Computed values

crystal & symmetry & system & theory & result \\
\hline
TiCuAl & Amm2 & - & r2SCAN & DOS within ~0.4 eV of E$_F$ 0.513 states/eV per atom; degree of spin polarisation around E$_F$ -3.21 %; maximum spin magnetic moment on a single atom 1.198 μ_B \\
TaNb7 & I4/mmm & neutral N interstitial, 32-atom cell & HSE06 & DOS within ~0.4 eV of E$_F$ 1.033 states/eV per atom \\
AuPd$_2$Sc$_5$ & I4/mcm, #140 & Sc$_{Au}^{0}$ center, simulation box of 32 atoms & PBEsol & DOS within ~0.4 eV of E$_F$ 1.137 states/eV per atom \\
V$_5$Ba$_5$O$_{14}$ & P$\bar{3}$m1, #164 & Ta$_{V}$ center (site 2 of 3), sublattice concentration 1/5 & PBEsol & DOS within ~0.4 eV of E$_F$ 0.353 states/eV per atom; degree of spin polarisation around E$_F$ 61.29 %; total spin magnetic moment of the cell 4.997 μ_B; maximum spin magnetic moment on a single atom 1.187 μ_B \\
Co$_3$Ti$_2$Y & P4/mmm, #123 & - & PBEsol & DOS within ~0.4 eV of E$_F$ 0.861 states/eV per atom \\
HfCo$_2$Si$_2$ & I4/mmm, #139 & Zr$_{Hf}$ center, sublattice concentration 1/5 & PBEsol & DOS within ~0.4 eV of E$_F$ 0.553 states/eV per atom \\
GaMn$_2$W & Fm$\bar{3}$m, #225 & Mn$_{Ga}^{0}$ center, simulation box of 32 atoms & r2SCAN & DOS within ~0.4 eV of E$_F$ 0.546 states/eV per atom; degree of spin polarisation around E$_F$ -12.21 %; total spin magnetic moment of the cell 46.42 μ_B; maximum spin magnetic moment on a single atom 3.879 μ_B \\
CoLaSrH$_6$ & F$\bar{4}$3m, #216 & - & r2SCAN-L & DOS within ~0.4 eV of E$_F$ 0.151 states/eV per atom; degree of spin polarisation around E$_F$ -8.41 % \\
Y5Ir2Ga & Fmmm & Hf substituting for Y (3-fold site), 1 in 20 & SOGGA & DOS within ~0.4 eV of E$_F$ 0.948 states/eV per atom \\
Al$_2$Zn$_2$MgCa & P$\bar{3}$m1, #164 & Hg$_{Zn}$ center, sublattice concentration 1/12 & HSE06 & DOS within ~0.4 eV of E$_F$ 0.318 states/eV per atom \\
NiPdZn10 & Imm2 & - & WC & DOS within ~0.4 eV of E$_F$ 0.285 states/eV per atom \\
martensitic SnCo$_2$Nb & - & - & HSE03 & DOS within ~0.4 eV of E$_F$ 0.340 states/eV per atom; degree of spin polarisation around E$_F$ 78.21 %; maximum spin magnetic moment on a single atom 1.589 μ_B \\
ordered Sn$_{0.125}$Ge$_{0.8125}$Si$_{0.0625}$ & Cm, #8 & Ge$_{i}^{0}$ center, simulation box of 32 atoms & r2SCAN & DOS within ~0.4 eV of E$_F$ 0.119 states/eV per atom \\
Pt8GaCu7 & C2/m & close pair & PBEsol & DOS within ~0.4 eV of E$_F$ 0.481 states/eV per atom \\
LiBi & P4/mmm & Sn substituting for Bi, 1 in 16 & r2SCAN & DOS within ~0.4 eV of E$_F$ 0.332 states/eV per atom \\
Ga$_2$FeLa$_8$ & P$\bar{1}$, #2 & - & HSEsol & DOS within ~0.4 eV of E$_F$ 0.695 states/eV per atom \\